With VASP (PBEsol with hybrid band edges), we obtain for Cu2O, doped with 10^18 cm⁻³ Na, grown at 680 °C with anion share 0 and 10^−2 bar of hydrogen, annealed at 400 °C (remark: hydrogen from H2 or its compound with the anion, whichever gives it the lower chemical potential) an acceptor level of 0.145 eV and a log10 of the compensating charge per cm³ of 17.81.